Simulation summary

DFT-HSE06 predicts that monoclinic SrTeO4 (space group No. 15) has a lattice constant a of 7.375 Å, a lattice constant b of 11.49 Å and a lattice constant c of 4.958 Å.